| compound | system | theory | remark | result |
|---|---|---|---|---|
| fluorine interstitial (F_i) in amorphous Ga-Zn oxide with Ga:Zn = 1:5 | site where it relaxes to a fluoride ion in charge state -1, F coordinated to two Zn atoms at 1.93 and 1.99 Å, E_F at the CBM, relative to ½F2 | r2SCAN | a learned potential made the glass; not checked against measurements; one site in one model | E^f (q = -1) -3.33 eV |
| reaction Rh(EtCp)(chd)* → Rh(cyclo[CH2CHCHCHCHCH])(EtCp)* + H* on Rh(111) | chd: 1,3-cyclohexadiene | harmonic transition-state theory on optB88-vdW//rev-vdW-DF2 | the same calculation in rev-vdW-DF2 missed its lab check on barriers | base-10 logarithm of the forward reaction rate constant in s⁻¹ at 200 °C 6.1; base-10 logarithm of the forward reaction rate constant in s⁻¹ at 300 °C 7.3; base-10 logarithm of the forward reaction rate constant in s⁻¹ at 400 °C 8.2; base-10 logarithm of the per-site reverse rate constant in s⁻¹ at 300 °C and unit coverages -11.7; log10 of the fraction of gas-phase collisions with the surface that lead to reaction at 300 °C 0.0 |